DFT results

amorphous SiO2 with 4.1×10¹⁴ OH/cm², reaction O-H* + Ru(EtCp)(dmpd) → O-Ru(EtCp)* + Hdmpd (Ru(EtCp)(dmpd) = (2,4-dimethylpentadienyl)(ethylcyclopentadienyl)ruthenium) at a full inhibitor layer of bis(dimethylamino)dimethylsilane (bound by SiMe2(NMe2)2 + H* → SiC4H12N* + C2H7N; 2.1 per nm²), 1.45 nm² cell, gas at 10 Pa
functional: transition-state theory on optB88-vdW//r2SCAN+rVV10
remark: not checked against measurements; one patch of a glass that a learned potential made; the slab has a lower form; with estimated vibrations
lg(r_net / s⁻¹) per site, competing pathways excluded, T = 150 °C: -12.5
lg(r_net / s⁻¹) per site, competing pathways excluded, T = 250 °C: -9.1
lg(r_net / s⁻¹) per site, competing pathways excluded, T = 350 °C: -6.8

reduced-density amorphous InGaZnO4 (ρ = 5.53 g cm⁻³), O atom (bonded to 3 In and 1 Zn at 2.00 to 2.17 Å), defect-free, quenched sample 1
functional: LAK on r2SCAN geometries
remark: such values missed their lab check; a learned potential made the glass; the sign means little, as η is near 1
¹⁷O quadrupolar coupling constant C_Q: -1.65 MHz

Ru(0001) surface with a 1/4 ML p(2×2) oxygen adlayer in hcp hollow sites, C atom (bonded to 3 H and Si; C-Si 1.90 Å) of intact adsorbed SiMe4, coverage 0.99 per nm²
functional: PBEsol ΔSCF on r2SCAN+rVV10 geometries
remark: its lab check passed, but had no case like this
C 1s core-level binding energy (CLBE, Fermi-level reference, aligned to one measured peak): 283.46 eV

cubic CaF2, point defect Sc_Ca
functional: r2SCAN
net atomic charge of Sc from Bader analysis, defect charge state +1: 2.31 e
net atomic charge of Sc from Bader analysis, defect charge state 0: 1.72 e
net atomic charge of Sc from Bader analysis, defect charge state -2: 0.67 e

AlN, point defect As_N
functional: r2SCAN with HSE06 band edges
remark: the host's gap may be too narrow
(+/2+) charge transition level above the VBM: 0.74 eV
(+/2+) charge transition level below the CBM: 4.86 eV
(0/+) charge transition level above the VBM: 1.43 eV
(0/+) charge transition level below the CBM: 4.17 eV

Ir [Fm-3m], free-standing 0.68 nm thick (110) film, 5 atomic layers, with 9.5 H atoms/nm² adsorbed in an ordered layer on the top face, 300 K, current along [001]
functional: PBEsol + non-self-consistent spin-orbit coupling on rescaled r2SCAN geometries
remark: not checked against measurements; functionals differ widely on its moments
ballistic conductance per unit width for a Fermi level shift of -0.2 eV: 7.93 G₀/nm
ballistic conductance per unit width for a Fermi level shift of -0.1 eV: 8.10 G₀/nm
ballistic conductance per unit width for a Fermi level shift of +0.1 eV: 8.99 G₀/nm
ballistic conductance per unit width for a Fermi level shift of +0.2 eV: 9.41 G₀/nm

monoclinic ZrO2(010) sandwiched between TiN(001) electrodes with an excess of 5.5 O atoms/nm², O atom (bonded to 1 Ti at 2.01 Å and 3 Zr at 2.30 to 2.48 Å; 4.0 Å from the defect's centre; 2.1 Å into the monoclinic ZrO2(010) from the electrode's outer plane) at an O vacancy (2.0 Å into the monoclinic ZrO2(010) from the electrode's outer plane) in a stack
functional: r2SCAN ΔSCF
remark: atoms' shifts narrowly missed their lab check; one small model of the interface; includes a wider rearrangement of the stack; atoms move off their sites; the defect has rebonded away from its first site
XPS binding-energy shift of O 1s from the same atom's defect-free value: -0.16 eV

gaseous GaEt3⁻, doublet, anion of: triethylgallium (TEGa)
functional: ωB97X-D3(BJ)
remark: the ion is at best metastable
distance between the central Ga atom and a coordinating C atom: 2.041 Å
C-Ga-C bond angle: 110 deg

gas-phase dissociative electron attachment e⁻ + triaz → (CH3)2CHNN⁻ (as loosely held pieces) + NiPr, parent molecule: the neutral radical of the 1,3-diisopropyltriazenido ligand
functional: PBE0-D3(BJ)//ωB97X-D3(BJ)
remark: not checked against measurements
reaction threshold energy from thermochemistry at 0 K: 1.40 eV

hydroxylated monoclinic ZrO2(-111), with 2.3 terminal OH, 2.3 bridging OH and 2.3 H2O per nm², reaction O-H* + HfCl4 → O-HfCl3* + HCl (first ligand exchange), 1.33 nm² cell
functional: HSE06-D3(BJ)//r2SCAN+rVV10
remark: r2SCAN+rVV10 missed its lab check on barriers; a higher saddle may lie on the way; a lower path may exist
energy of the transition state with respect to the infinitely separated reactants: -1.48 eV
ΔE‡_rev (adsorbed products → TS): 1.03 eV

wurtzite CdS, point defect Mg_i
functional: HSE06 + a hydrogenic model with r2SCAN's band mass
remark: a lower state may be missing; this method missed its lab check
(+/2+) charge transition level above the VBM: 2.11 eV
(+/2+) charge transition level below the CBM: 0.12 eV
(0/+) charge transition level above the VBM: 2.20 eV
(0/+) charge transition level below the CBM: 0.03 eV

an isolated pair of neutral Sc and Br atoms, lowest electronic state found, relative to the separate atoms
functional: scalar-relativistic MP2
remark: not checked against measurements
V(r = 0.25 Å): 7974.0 eV
V(r = 0.3 Å): 5202.8 eV
V(r = 0.35 Å): 3601.2 eV
V(r = 0.4 Å): 2561.4 eV
V(r = 0.45 Å): 1795.6 eV
V(r = 0.5 Å): 1293.1 eV

wurtzite BeO [P63mc], Cl on O's site, charge +1, no free-carrier scattering, averaged over directions
functional: r2SCAN + T-matrix and Boltzmann transport
remark: this method missed its lab check on dopants that give free carriers; the defect's scattering is probably a little low
critical defect concentration for a 10% drop in κ_L at 300 K: 1e+19 cm^-3
critical defect concentration for a 50% drop in κ_L at 300 K: 1.3e+20 cm^-3

H_i defect in amorphous In-Ga-Zn oxide, cation ratio In:Ga:Zn = 2:3:1
functional: r2SCAN
remark: a learned potential made the glass; not checked against measurements; in r2SCAN it would probably ionise first at some sites
lowest single-hop barrier, standard deviation over sites (q = -1, H moves among the metals): 0.39 eV

theta-Al2O3 [C2/m], vacancy of Al, charge +2, spin 3/2, on the Al site with 4 O at a mean 1.77 Å, about C1 symmetry, nucleus: O with 2 Al at 1.90 Å, with the most spin
functional: HSE06
remark: a lower, rearranged state exists; the state is in doubt; the ground state is unsure
smallest-magnitude principal value of the ¹⁷O hyperfine tensor: 29.0 MHz
¹⁷O HFC principal value A_ii (second largest in magnitude): 29.6 MHz
oxygen-17 hyperfine interaction tensor eigenvalue farthest from zero: -104 MHz
core contribution to the ¹⁷O Fermi contact term: 37.5 MHz

CCHCHCCO adsorbed on the Rh(211) surface
functional: rev-vdW-DF2
remark: this method missed its lab check
energy of formation from CH4(g), H2O(g) and H2(g): 5.27 eV

zinc-blende GeSi [F-43m], ordered model
functional: r2SCAN
silicon–germanium distance for the 4 closest germanium neighbors: 2.40 Å
Si–Ge stretching force constant for the 4 nearest Ge neighbors: 7.3 eV/Å²

In-Ga-Zn oxide (amorphous, 4:2:3 metal atomic ratio), O atom (bonded to 2 In and 2 Ga at 1.89 to 2.30 Å), defect-free, quenched sample 1
functional: r2SCAN
remark: such values missed their lab check; a learned potential made the glass
¹⁷O quadrupolar coupling constant C_Q: 3.27 MHz
quadrupolar asymmetry parameter η_Q: 0.54

the reaction CH3N(C)CH2CNCH* + O* → CH3N(C)CH2CNC* + OH* on Ni(111)
functional: rev-vdW-DF2
remark: not checked against measurements
energy of reaction with all species adsorbed separately: 0.00 eV

the reaction SiBr* + H* → HBr* + Si* on Si/Ti-terminated C54-TiSi2(131) (axes a < b < c)
functional: r2SCAN+rVV10//rev-vdW-DF2
remark: not checked against measurements
energy of reaction with all species adsorbed separately: 0.63 eV

gas-phase reaction Zr(tBu)Cl3 → ZrCl3 + tBu
functional: a collision-limit estimate on ωB97M-V//PBE0-D3(BJ)
remark: not checked against measurements
upper-limit estimate of log10(k_∞ / s⁻¹) at T = 200 °C: -8.3
upper-limit estimate of log10(k_∞ / s⁻¹) at T = 300 °C: -3.4
upper-limit estimate of log10(k_∞ / s⁻¹) at T = 400 °C: 0.0

In-Ga-Zn oxide (amorphous, 2:1:2 metal atomic ratio), In atom (bonded to 5 O at 2.03 to 2.25 Å), defect-free, quenched sample 1
functional: HSE06 on r2SCAN geometries
remark: such values missed their lab check, which had only other elements; a learned potential made the glass
¹¹⁵In quadrupole coupling C_Q (eQV_zz/h): -251 MHz

gas-phase reaction SiI3CH2CHCH2 → CH2CHCH2I + SiI2
functional: r2SCAN-D4//PBE0-D3(BJ)
remark: not checked against measurements
ΔH_rxn at 298 K: 266.7 kJ mol⁻¹

AlMe2Cl adsorbed on hydroxylated monoclinic HfO2(001), with 7.6 bridging OH per nm², coverage 0.95 per nm², intact
functional: r2SCAN+rVV10
slab deformation energy: 0.64 eV
adsorbate preparation energy: 0.69 eV
interaction energy of the strained adsorbate and surface in the distortion/interaction analysis: -3.60 eV
non-local van der Waals contribution to the adsorption energy: -0.43 eV